Simulation summary

| Formula | System | Theory | Remark | Result |
|---|---|---|---|---|
| wurtzite Al0.67Sc0.33N with Y on 8.33% of the cation sites | (0001) film at -3% biaxial strain, one quasi-random Al28Sc16Y4N48 cell, lowest unconstrained path found for polarization reversal in 48 formula units | LDA | not checked against measurements | ΔE_sw (switching barrier) 70.3 meV per formula unit |
| polar orthorhombic (Pca21) Hf0.5Zr0.5O2 with Y on 6.25% of the cation sites and compensating vacancies on 1.56% of the O sites | (001) film at -1% biaxial strain, one quasi-random Hf15Zr15Y2O63 cell, uniform polarization reversal with the polar and spacer layers swapping roles | PBEsol | not checked against measurements | ΔE_sw (switching barrier) 48.3 meV per formula unit; energy of the switched state referenced to the as-built state, dopants staying on the same sites 20.4 meV per formula unit; spontaneous polarisation along c, taken as half the switched charge 51.8 μC/cm² |
| wurtzite Al0.75Sc0.25N with Ga on 8.33% of the cation sites | (0001) film at +2% biaxial strain, one quasi-random Al32Sc12Ga4N48 cell, uniform polarization reversal through the layered hexagonal structure | LDA | not checked against measurements | ΔE_sw (switching barrier) 140.7 meV per formula unit; energy of the switched state referenced to the as-built state, dopants staying on the same sites 4.1 meV per formula unit |
| wurtzite Al0.75Sc0.25N with Be on 18.8% of the cation sites and compensating vacancies on 6.25% of the N sites | stress-free, one quasi-random Al27Sc12Be9N45 cell, lowest unconstrained path found for polarization reversal in 48 formula units | LDA | not checked against measurements | ΔE_sw (switching barrier) 32.1 meV per formula unit |
| polar orthorhombic (Pca21) HfO2 with Y on 6.25% of the cation sites, compensating vacancies on 1.56% of the O sites and uncompensated vacancies on 1.56% of the O sites | stress-free, one quasi-random Hf30Y2O62 cell, lowest unconstrained path found for polarization reversal in 32 formula units | LDA | not checked against measurements; a path that begins at a vacancy wasn't tried | ΔE_sw (switching barrier) 47.7 meV per formula unit |
| wurtzite-type AlN containing Hf at 18.8% of cation sites and charge-balancing cation vacancies at 6.25% of cation sites | stress-free, one quasi-random Al36Hf9N48 cell, lowest unconstrained path found for polarization reversal in 48 formula units | LDA | not checked against measurements | ΔE_sw (switching barrier) 55.6 meV per formula unit |
| polar orthorhombic (Pca21) HfO2 with In on 12.5% of the cation sites and compensating vacancies on 3.12% of the O sites | stress-free, one quasi-random Hf28In4O62 cell, lowest unconstrained path found for polarization reversal in 32 formula units | r2SCAN+rVV10 | not checked against measurements; the saddle is unconfirmed; may be too low | ΔE_sw (switching barrier) 42.9 meV per formula unit |
| wurtzite-type Al0.75Sc0.25N containing Hf at 6.25% of cation sites and charge-balancing cation vacancies at 2.08% of cation sites | stress-free, one quasi-random Al32Sc12Hf3N48 cell, uniform polarization reversal through the layered hexagonal structure | r2SCAN | not checked against measurements | ΔE_sw (switching barrier) 93.2 meV per formula unit; energy of the switched state referenced to the as-built state, dopants staying on the same sites 9.0 meV per formula unit; spontaneous polarisation along c, taken as half the switched charge 102.7 μC/cm² |